First-principles data

formula & space group & case & method & remark & result \\
\hline
AlB$_2$N$_3$ & I$\bar{4}$m2, #119 & -0.8% (001) biaxial strain & MS2 & doubtful & hole effective mass m$_h$* harmonically averaged over directions 0.775 m_0 \\
Al$_2$As$_3$Ga & P3m1, #156 & - & r²SCAN & - & E$_{form}$ -0.57 eV per atom \\